Within r²SCAN+SOC, Rb2NaInI2Cl2 in P2/m (remark: doubtful) is found to have a directionally averaged hole effective mass (harmonic mean) of 1.685 m_0. NbAs in I41md (+5.4% shear strain between [100] and [001]) was studied in rev-vdW-DF2, where its E_strain equals 12.66 meV atom⁻¹ and its shear stress τ equals 4.575 GPa. Within HSE06+D3, C2BiSbO6 in R3m is found to have a cell volume per atom of 13.5 A^3/atom. Within r²SCAN, AgCuGa2Se4 in I-42m (on the lattice of AgCuAl2Se4) (remark: without LO-TO splitting) is found to have an ω_max(Γ) of 263 cm-1. Within rev-vdW-DF2, Pd5Ge2Si3 in P4/mmm is found to have an E_f of -0.29 eV/atom. ZnCdGa4O8 in C2/m was studied in MACE-MPA-0 (machine-learned potential), where its cell volume per atom equals 11.3 A^3/atom. ScAlF6 in Fm-3m (fixed YAlF6 cell) was studied in r²SCAN, where its calculated bandgap equals 6.46 eV. Within HSE06, Ga2AlB2P5 in R3m is found to have a calculated bandgap of 1.39 eV. Ag7Sn in Fm-3m was studied in LDA, where its cell volume per atom equals 16.7 A^3/atom. Within PBEsol, Al4GeSb2Te in I-42m is found to have an E_f of -0.13 eV/atom. Within MN12-SX, Hf3SSe2Te3 in P3m1 (-4.5% (0001) biaxial strain, out-of-plane dimension fixed) is found to have a density of states N(E) averaged over approximately E_F ± 0.2 eV of 0.171 states/eV per atom. Within r²SCAN, CuPO4 in I-4 is found to have a minimum optical phonon frequency ω_min at the Γ point (imaginary modes negative) of 190.6 cm-1, a lattice thermal conductivity at 300 K, averaged over x, y and z of 12.78 W/(m·K), a lattice thermal conductivity κ_⊥ (normal to c) at 300 K of 16.51 W/(m·K), a κ_ph ∥ c at 300 K of 5.336 W/(m·K) and an orientation-averaged phonon thermal conductivity at 300 K for isotopically pure material of 12.85 W/(m·K). LuMnNO in P4/mmm was studied in r²SCAN+rVV10 (remark: not the ground state), where its magnetic moment per atom equals 1.22 Bohr magnetons per atom. BAl3P2As2 in Pmm2 was studied in RS-DDH, where its calculated bandgap equals 1.48 eV. Within PBEsol, HfNbCSi in Pmn21 is found to have a bulk modulus K of 151 GPa. Within OFR2, CuTi2As3 in P-4m2 is found to have an E_f of -0.61 eV/atom.